{"compound": "Y8Ga3Te4Se", "space_group": "R-3m", "method": "r2SCAN+rVV10", "DOS at E_F with SOC [per eV per atom]": 0.43}
{"compound": "tetragonal Zr3Mn2Pd", "space_group": "P4/mmm, no. 123", "method": "r2SCAN", "mean Bader charge on zirconium atoms [e]": 1.03, "mean Bader charge on manganese atoms [e]": -0.84, "mean Bader charge on palladium atoms [e]": -1.41}
{"compound": "monoclinic SrAu9Zn3", "space_group": "C2/m, no. 12", "method": "r2SCAN", "average interband dielectric loss factor ε″ over the 800–2500 nm band": 47}
{"compound": "orthorhombic NaMg2InF8", "space_group": "Cmmm, no. 65", "method": "r2SCAN", "E_above_hull [meV per atom]": 28, "cohesion energy [eV atom⁻¹]": 4.50, "mass per unit volume [g/cm^3]": 3.78}